DFT results

* InGaZnO₄ in the amorphous phase, O atom (neighbours Ga at 1.85 Å (which has 4 O), Zn at 2.01 Å (4 O), Ga at 2.09 Å (5 O), Zn at 2.21 Å (5 O); 3.75 Å from the defect) at an O vacancy (charge 0; the missing O was bonded to 2 In and 1 Zn; nearest metals In at 1.8 Å, In at 1.8 Å, Zn at 2.9 Å, Zn at 3.4 Å and Ga at 3.6 Å): r²SCAN with a full core hole (remark: such values missed their lab check; a learned potential made the glass) ΔE_onset (O K-edge XAS, relative to the same atom without the defect) 0.42 eV, O K-edge XANES centroid shift (same atom, with defect minus without) 0.10 eV